We ran r2SCAN+rVV10 on LaCuPBr in R-3m and found that its field gradient Vzz (La) is 0.98 ×10²¹ V/m², its field gradient's asymmetry (La) is 0.00, its quadrupole coupling size (La) is 4.88 MHz, its highest NQR line (La) is 1.05 MHz, its field gradient Vzz (Cu) is 1.11 ×10²¹ V/m² and its field gradient's asymmetry (Cu) is 0.00.